We ran PBEsol+U on BaAg2F6 in #162 and found that its static dielectric constant ε_0 is 8.0.

When GaP3O9 in Cc is calculated with r²SCAN, the static dielectric constant ε_0 is 5.9.

We ran r²SCAN on CsGa(SeO3)2 in #12 and found that its static dielectric constant ε_0 is 9.2.

When ScSbO3 in #160 is calculated with r²SCAN, the static dielectric constant ε_0 is 11.6.